Pb4SSeTe2 in P3m1 / TM / formation energy -0.27 eV per atom
cubic IrCuAl2 in Fm-3m, #225 / hybrid DFT (HSE06) / theoretical band gap 0.00 eV
InGa3PSb3 in R3m / hybrid DFT (HSE06) / theoretical band gap 0.48 eV
Sb4AlNAs4 in I-4 / DFT (r2SCAN) / lattice constant a 8.281 Å / lattice constant c 7.274 Å / density 5.511 g/cm³ / mean distance to the nearest neighbour 2.349 Å / shortest distance from As to its first shell of neighbours 2.453 Å / longest distance from As to its first shell of neighbours 2.685 Å
orthorhombic Zr4NiCu in Cmmm, #65, on the lattice of Zr4PdCu / MACE-MPA-0 (machine-learned potential) / lowest optical phonon at the zone centre (negative if imaginary) -34.19 cm⁻¹
monoclinic Cs2H2S in C2/c, #15 / DFT-LDA (remark: without LO-TO splitting) / highest zone-center phonon 4163 cm⁻¹
cubic TiRuCoGa in F-43m, #216, at 2 GPa / hybrid DFT (HSE06) / volume 12.8 Å³ per atom
monoclinic GeTiO4 in Cc, #9, +1% biaxial strain in the (100) plane / DFT (r2SCAN) / volume 20.6 Å³ per atom
monoclinic Ag2SiS3 in Cc, #9, -1% uniaxial strain along [010] / DFT (r2SCAN) / longest distance from Ag to its first shell of neighbours 2.634 Å / mean transverse strain 0.425 %
TaNbW2C2 in Pm / DFT (r2SCAN) / electron-phonon coupling constant λ 0.387 / electrons' mean free path at 300 K 8.459 nm
cubic MgRh2 in Fd-3m, #227 / HSEsol / bulk modulus 179 GPa
Cs2AuAlH6 in Cm, on the lattice of Cs2AuGaH6 / hybrid DFT (HSE06) (remark: doubtful: it relaxed to a cell whose proportions differ from the given one's by over 8%) / lowest optical phonon at the zone centre (negative if imaginary) 32.95 cm⁻¹
cubic IrLiIn2 in Fm-3m, #225 / PET-MAD-S 1.6 (machine-learned potential) / formation energy -0.41 eV per atom
rhombohedral BeZn4S5 in R3m, #160 / DFT (PBEsol) / hole mass (harmonic mean over directions) 0.417 m_e / shear modulus (Hill average) 37.48 GPa / Young's modulus (Hill average) 97.52 GPa / elastic constant C11 136.8 GPa / elastic constant C12 55.68 GPa
tetragonal LaCoCd5 in P4/mmm, #123 / DFT (PBEsol) / magnetic moment 0.18 μB per atom
Ca3Tl3Se2SCl3 in Cm / r2SCAN+rVV10 / mean distance from Se to its 6 nearest neighbours 2.975 Å / mean distance from S to its 6 nearest neighbours 2.886 Å